1. a-InGaZnO4, Ga atom (bonded to 4 O; 3.57 Å from the defect) at an O vacancy holding one H (charge +1; as H on metal; the missing O was bonded to 3 In and 1 Zn; nearest metals Zn at 1.8 Å, In at 2.1 Å, In at 2.4 Å, In at 2.5 Å and Ga at 3.6 Å): r2SCAN (remark: not checked against measurements; a learned potential made the glass; without the cell's charged background, about 0.2 eV higher per unit of positive charge; with the core hole its sign may differ) Ga 1s binding energy shift without final-state effects, relative to the Ga average in the defect-free film 0.05 eV, ΔEB(Ga 1s, initial state) with respect to the same site in the defect-free cell 0.15 eV